Within r²SCAN+rVV10, monoclinic SnCaP2S6 in P21, monoclinic is found to have a magnetic moment of 0.00 μB per atom.

GeNbS4 in C2/m was studied in r²SCAN, where its magnetic moment equals 0.00 μB per atom.

GaO in Pnnm was studied in r²SCAN+rVV10, where its magnetic moment equals 0.00 μB per atom.

rhombohedral Zr2AsN in R-3m, rhombohedral was studied in r²SCAN, where its magnetic moment equals 0.00 μB per atom.

cubic Tl2MgSr in Fm-3m, cubic was studied in GGA-PBEsol, where its magnetic moment equals 0.00 μB per atom.

Within r²SCAN, Ti(SeO3)2 in P-3 is found to have a magnetic moment of 0.00 μB per atom.

Within r²SCAN, perovskite-type YRh3B in Pm-3m (remark: the magnetic order is undecided) is found to have a magnetic moment of 0.11 μB per atom.

Within r²SCAN, cubic TlRbCs2F6 in Fm-3m, cubic is found to have a magnetic moment of 0.00 μB per atom.

MgFe2Co2Si3 in P-4m2 was studied in r²SCAN, where its magnetic moment equals 0.00 μB per atom.

Within rev-vdW-DF2, hexagonal WTaTe2 in P-6, hexagonal is found to have a magnetic moment of 0.00 μB per atom.

Within r²SCAN+rVV10, orthorhombic CdMoTi2 in Cmmm, orthorhombic is found to have a magnetic moment of 0.00 μB per atom.

Within r²SCAN, orthorhombic Tl3CdTb2 in Cmmm, orthorhombic (remark: 4f moments left out) is found to have a magnetic moment of 0.00 μB per atom.

cubic Ba4Te3 in I-43d, cubic was studied in r²SCAN+rVV10, where its magnetic moment equals 0.28 μB per atom.

Within r²SCAN, tetragonal tungsten bronze Nb4TiSr3O15 in P4bm, tetragonal is found to have a magnetic moment of 0.00 μB per atom.

Within vdW-DF3-opt2, trigonal Nb2NaTe4 in P3m1, trigonal is found to have a magnetic moment of 0.00 μB per atom.

hexagonal Rh30Sc6Ge19 in P-6, hexagonal was studied in r²SCAN, where its magnetic moment equals 0.00 μB per atom.

hexagonal GaBaSi in P-6m2, hexagonal was studied in r²SCAN+rVV10, where its magnetic moment equals 0.00 μB per atom.

BaBeBP2 in Pmc21 was studied in r²SCAN, where its magnetic moment equals 0.00 μB per atom.

OsSbP in Pmn21 was studied in r²SCAN, where its magnetic moment equals 0.00 μB per atom.

Within r²SCAN+rVV10, trigonal RhLiCs2F6 in P-3m1, trigonal is found to have a magnetic moment of 0.00 μB per atom.

Within r²SCAN+rVV10, trigonal Bi4InF in P-3m1, trigonal is found to have a magnetic moment of 0.00 μB per atom.

Within r²SCAN, triclinic ReLi3O5 in P-1, triclinic is found to have a magnetic moment of 0.00 μB per atom.

rhombohedral Ni2Y3 in R-3, rhombohedral was studied in r²SCAN, where its magnetic moment equals 0.00 μB per atom.

CsKAu in Pnma was studied in r²SCAN, where its magnetic moment equals 0.00 μB per atom.